Computed values

Formula & Space group & Case & Theory & Remark & Result & experimental value \\
\hline
amorphous Ga-Zn-O with Ga:Zn = 5:1 & - & O atom (bonded to 3 Ga at 1.87 to 1.96 Å), no defects, quench #1 & r2SCAN with semicore states & such values missed their lab check; a learned potential made the glass & quadrupole coupling C_Q of ¹⁷O 5.44 MHz & - \\
bond-breaking step MoI$_2$* → MoI* + I* on nitrogen-precovered molybdenum (110), 10.7 N nm⁻² & - & slab area 1.12 × 10⁻¹⁴ cm² per cell & rev-vdW-DF2 & this method puts whole depositions too far uphill; the surface itself rearranges; the layer rearranges into a lower form than its reference; the layer has a lower arrangement that the search missed & reaction energy (each species adsorbed separately) -0.13 eV & - \\
isolated neutral Ir–Ir atom pair & - & lowest state found, head-on (180° c.m. scattering), c.m. energies & scalar-relativistic CCSD(T) & not checked against measurements; lacks spin-orbit coupling, which matters here; less sure, as one determinant describes the pair poorly & distance of closest approach (at 1 eV) 1.807 Å & - \\
bare Al(111) surface & - & C atom (in C2H6N; bonded to 3 H and N; one of 2 alike) of the adsorbed product of the step SiMe3(NMe2) → SiMe3* + NMe2*, surface coverage 0.91 nm⁻² & PBEsol ΔSCF on r2SCAN+rVV10 geometries & its lab check passed, but had no case like this; the product may have lower forms & core-level C 1s binding energy (from the Fermi level, calibrated to one measured line) 285.30 eV & - \\
vacuum-separated Hf$_{0.5}$Zr$_{0.5}$O$_2$ (010) slab containing 6 cation layers and constructed from the monoclinic structure (space group P21/c) & - & alternating Hf and Zr planes, in-plane lattice parameters relaxed, as-cut areas used, clean surfaces & r2SCAN+rVV10 & not checked against measurements & effective coordination number in cation layer 1 (counted from the face with the higher vacuum level) 5.2; effective coordination number in cation layer 2 (counted from the face with the higher vacuum level) 6.5; effective coordination number in cation layer 3 (counted from the face with the higher vacuum level) 6.6; effective coordination number in cation layer 4 (counted from the face with the higher vacuum level) 6.6; effective coordination number in cation layer 5 (counted from the face with the higher vacuum level) 6.4; effective coordination number in cation layer 6 (counted from the face with the higher vacuum level) 5.2 & - \\
β-Si$_3$N$_4$ (0001) surface with NH$_2$ and NH densities of 6.0 and 6.0 nm⁻², respectively & - & reaction N-H* + Ti(NMe2)4 → N-Ti(NMe2)3* + HNMe2 (first ligand exchange), slab model with a 1.50 nm² lateral cell & transition-state theory on r2SCAN+rVV10 & this method missed its lab check on barriers & log10 of the rate constant of crossing the barrier in s⁻¹ (from the adsorbed state, 100 °C) -2.0; log10 of the rate constant of crossing the barrier in s⁻¹ (from the adsorbed state, 200 °C) 1.1; log10 of the rate constant of crossing the barrier in s⁻¹ (from the adsorbed state, 300 °C) 3.2; log10 of the rate constant of crossing the barrier in s⁻¹ (from the adsorbed state, 400 °C) 4.6 & - \\
Ge-H bond oxidation by aqueous HO$_2$⁻ (SiGe cluster model GeH(SiH$_3$)(OH)-H) & - & 3 extra explicit H2O, [etchant] = 1 M, multistep oxidation pathway & ωB97M-V/SMD//B3LYP-D4 & this method missed its lab check; probably too high, as this functional overestimates saddles with a long O-O bond; ωB97M-V's barriers for Ge and SiGe are far above those from measured etch rates & gas-phase electronic part of the Gibbs energy barrier at 25 °C -2.1 kJ/mol; continuum solvation part of the Gibbs energy barrier at 25 °C 64.4 kJ/mol; zero-point part of the Gibbs energy barrier at 25 °C 1.7 kJ/mol; thermal enthalpy part of the Gibbs energy barrier at 25 °C 1.5 kJ/mol; entropic (-TΔS) part of the Gibbs energy barrier at 25 °C 48.1 kJ/mol & - \\
[1-10] symmetric tilt boundary Σ83 (119) in face-centred cubic iridium & - & - & PBEsol & not checked against measurements & work of separation 4.89 J/m² & - \\
pair of neutral Ba and W atoms in vacuum & - & lowest electronic state obtained, classical binary collision, repulsive part of the potential only, energy in the centre-of-mass frame & scalar-relativistic LDA & not checked against measurements & momentum-transfer cross section (at 100 eV) 5.66 Å²; momentum-transfer cross section (at 300 eV) 3.73 Å²; momentum-transfer cross section (at 1000 eV) 2.16 Å²; momentum-transfer cross section (at 3000 eV) 1.22 Å² & - \\
an isolated pair of neutral Xe and Au atoms & - & lowest electronic state found, spin-unrestricted & scalar-relativistic r2SCAN & - & net number of unpaired spins (2.8 Å apart) 1 & - \\
PtAl$_2$ & Fm-3m & V_Pt–V_Al complex & PBEsol + transition-state theory with r2SCAN vibrations & the same calculation in r2SCAN missed its lab check on diffusion in compounds & log10 of the defect's own diffusion coefficient in cm²/s at 300 °C -11.0 & - \\
aqueous-phase deprotonation reaction [In(HO$_2$)(H$_2$O)$_5$]²⁺ → [In(HO$_2$)(OH)(H$_2$O)$_4$]⁺ + H⁺ & - & ligand, in any protonation state: peroxide & ωB97M-V/SMD//B3LYP-D4 with no outer waters and a literature proton hydration energy & this method missed its lab check; the method's mean absolute error on like measurements is 4.1 log units & pKa at 25 °C -0.6; standard Gibbs energy of reaction at 25 °C -3.3 kJ/mol & - \\
gas-phase dissociative attachment (e + B(CO) → CO + B⁻) & - & - & ωB97M-V//ωB97X-D3(BJ) & not checked against measurements & thermochemical threshold energy at 0 K 0.62 eV & - \\
underdense amorphous InGaZnO$_4$ of density 5.53 g/cm³ & - & Ga atom (bonded to 4 O; 2.66 Å from the defect) at an O vacancy holding two H (charge 0; as two H on metals; the missing O was bonded to 2 In, 1 Ga and 1 Zn; nearest metals Ga at 1.7 Å, Zn at 2.1 Å, In at 2.5 Å, In at 2.8 Å and Ga at 2.9 Å) & HSE06 on r2SCAN geometries & such values missed their lab check; a learned potential made the glass & quadrupole coupling C_Q of ⁷¹Ga 16.5 MHz & - \\
α-cristobalite SiO$_2$(101) slab terminated by 4.9 single Si–OH groups per nm² of surface & - & etch step (*O)3TiF + HF(g) → (*O)2TiF2···*OH (HF adding across the Ti-O back bond; Ti in place of the reacting Si atom), simulation box with 1.63 nm² in-plane area & transition-state theory on RPBE//r2SCAN+rVV10 & r2SCAN+rVV10 missed its lab check on barriers & log10 of the rate of crossing the barrier in s⁻¹ (from the gas at 1 Torr, per free site, 25 °C) -2.4; log10 of the rate of crossing the barrier in s⁻¹ (from the gas at 1 Torr, per free site, 250 °C) -0.3; log10 of the rate of crossing the barrier in s⁻¹ (from the gas at 1 Torr, per free site, 600 °C) 0.9 & - \\
zinc-blende InP & F-43m & F on P's site, with the pure elements as reservoirs & HSE06 & a lower state may be missing; not checked against measurements & formation energy with Fermi level in mid gap -1.29 eV; most stable charge with Fermi level in mid gap 2 e; formation energy with Fermi level at valence band top (charge +2) -2.70 eV & - \\
an O vacancy with added 2 H near the interface of amorphous HfO2 on amorphous InGa3Zn2O8 & - & 1.4 Å into the amorphous InGa3Zn2O8 from interface 1 & HISS & one site in one model; includes a wider rearrangement of the stack; not checked against measurements & binding energy (positive if bound) relative to 2 free H atoms (charge +1 before and after) 4.42 eV & - \\
dipolar dissociation (DD) channel e⁻ + PO(OH)$_2$ → O⁻ + [P(OH)$_2$]⁺ + e⁻ (gas phase) & - & - & ωB97M-V//ωB97X-D3(BJ) & not checked against measurements & thermochemical threshold energy at 0 K 10.86 eV & - \\
a-Al$_2$O$_3$ with a surface OH coverage of 7.2 per nm² & - & tetrakis(dimethylamido)molybdenum adsorbed, 10 Pa gas pressure, 1.11 nm² cell & transition-state theory on optB88-vdW//r2SCAN+rVV10 & not checked against measurements; a lower, reacted state exists; a structure isn't fully relaxed; one patch of a glass that a learned potential made; the slab has a lower form & log10 of the equilibrium fractional coverage by the intact molecule, ignoring reactions (250 °C) -4.5 & - \\
wurtzite BeO & P6$_3$mc & hydrogen atom occupying an oxygen lattice site, charge state +1, free-carrier scattering neglected, defect concentration 1 × 10²⁰ cm⁻³, directionally averaged & HSE06 (partly with r2SCAN force constants) + T-matrix and Boltzmann transport & the same calculation in r2SCAN missed its lab check on dopants that give free carriers; the defect's scattering is probably a little low & lattice thermal conductivity at 200 K 314 W/(m K); lattice thermal conductivity at 400 K 158 W/(m K); lattice thermal conductivity at 600 K 110 W/(m K) & - \\
decomposition of adsorbed Al(C$_2$H$_5$)Cl to adsorbed AlCl and adsorbed C$_2$H$_5$ on Al/Rh-terminated RhAl(110) & - & - & rev-vdW-DF2 & this method puts whole depositions too far uphill & reaction energy (each species adsorbed separately) 0.09 eV & - \\
gas-phase ion-pair formation e⁻ + InMe2(NCO) → InMe2⁺ + NCO⁻ + e⁻ & - & - & PBE0-D3(BJ)//ωB97X-D3(BJ) & not checked against measurements & thermochemical threshold energy at 0 K 6.51 eV & - \\
TiN & Fm-3m & - & RPBE on r2SCAN geometries & - & formation energy -1.52 eV/atom & formation enthalpy = -336.4 kJ/mol (298 K) \\
the aqueous cleavage of the Si-C bond of Si(OH)3-CH2Cl (a cluster model of a low-k film, as made or after a plasma) by acid hydrolysis with H3O⁺ & - & 3 further explicit waters, etchant at 1 mol/L, direct path with no adduct & ωB97M-V/SMD//B3LYP-D4 & this method missed its lab check; probably too high, as the hydronium must stay beside the bond & gas-phase electronic part of the Gibbs energy barrier at 25 °C 116.2 kJ/mol; continuum solvation part of the Gibbs energy barrier at 25 °C 14.8 kJ/mol; zero-point part of the Gibbs energy barrier at 25 °C 4.6 kJ/mol; thermal enthalpy part of the Gibbs energy barrier at 25 °C -5.9 kJ/mol; entropic (-TΔS) part of the Gibbs energy barrier at 25 °C 66.1 kJ/mol & - \\
reactant complex of the gas-phase reaction Hf(CH3O)(MeCp)2(CH3) + Si(OH)(NH2)3 → Hf(OSi(NH2)3)(MeCp)2(CH3) + CH3OH & - & singlet; second reactant: a molecular model of a silanol on nitride; surface modeled: silicon nitride & ωB97X-D3(BJ) & - & H-O distance (bond that the reaction forms) 1.82 Å; H-O Mayer bond order (bond that the reaction forms) 0.06 & - \\
amorphous Ga-Zn oxide (Ga:Zn = 1:1) & - & Ga atom (neighbours O at 1.75, 1.83 and 1.83 Å; nearest metal Zn at 2.66 Å; 2.08 Å from the defect) at an O vacancy holding one H (charge 0; as H on metal; the missing O was bonded to 2 Ga and 2 Zn; nearest metals Zn at 1.9 Å, Ga at 2.1 Å, Ga at 2.1 Å, Zn at 2.3 Å and Zn at 3.2 Å) & LAK on r2SCAN geometries & a learned potential made the glass; this form is never the stable one in HSE06 & net s spin on the atom (in its PAW sphere) 0.022 electrons; net p spin on the atom (in its PAW sphere) 0.066 electrons; net d spin on the atom (in its PAW sphere) 0.020 electrons & - \\
gaseous Al(C5Me5)Me2⁻ & - & doublet, rearranged, anion of: dimethyl(pentamethylcyclopentadienyl)aluminium & ωB97X-D3(BJ) & the ion is at best metastable & shortest Al-C distance 1.996 Å & - \\
surface-fluorinated bixbyite In$_2$O$_3$(111) (F coverage: 3.4 atoms/nm²) & - & reaction In* + 3 F* + CO(g) → In vacancy + InF3(CO)(g) at a top In atom (originally bonded to 3 O and 3 F), periodic surface cell, 1.78 nm² in area & RPBE//r2SCAN+rVV10 & not checked against measurements & overall reaction energy per atom removed 3.57 eV & - \\
gaseous Sr(C5Me5)⁺ & - & singlet, cation of: (pentamethylcyclopentadienyl)strontium & ωB97X-D3(BJ) & - & Hirshfeld charge on the Sr atom 1.07 e; Hirshfeld charge on the pentamethylcyclopentadienyl ligand -0.07 e & - \\
gas-phase dissociative ionization e⁻ + GaCl(NEt2) → Ga(NEt2)⁺ + Cl + 2 e⁻ & - & - & PBE0-D3(BJ)//ωB97X-D3(BJ) & not checked against measurements & thermochemical threshold energy at 0 K 9.65 eV & - \\
2H-MoSe$_2$ & - & yttrium atom occupying a molybdenum lattice site & r2SCAN+rVV10 with HSE06 band edges & this method missed its lab check & highest stable charge 0.00 e & - \\
AlAs & F-43m & sheared along [11-2] on (111), cell otherwise free to relax & r2SCAN & - & volume change (at 21% shear strain) -1.5 %; volume change (at 24.5% shear strain) -2.1 %; volume change (at 28% shear strain) -2.7 %; volume change (at 31.5% shear strain) -3.5 %; volume change (at 35% shear strain) -4.4 %; volume change (at 38.5% shear strain) -5.4 % & - \\